Computed values

Cs$_{2}$PbSnI$_{5}$Cl (Pmmm) by DFT (PBE) (remark: doubtful: the cell and its end members may not have kept one structure) => mixing energy relative to Cs$_{2}$PbSnCl$_{6}$ and Cs$_{2}$PbSnI$_{6}$ in the P4/mmm structure 28.71 meV per atom